Pb$_3$Bi$_2$Ge$_3$O$_{12}$ apatite by r2SCAN -> calculated direct gap E$_g$^dir 3.61 eV
KSb (space group P2$_1$/c, no. 14) by HSE06 -> calculated direct gap E$_g$^dir 1.21 eV [experiment: band gap = 0.9 eV]
KMn$_3$O$_6$ (space group Cmcm, no. 63) by r2SCAN+U -> calculated direct gap E$_g$^dir 1.40 eV
BaHgO$_2$ (space group R$\bar{3}$m, no. 166) by PBE -> calculated direct gap E$_g$^dir 2.84 eV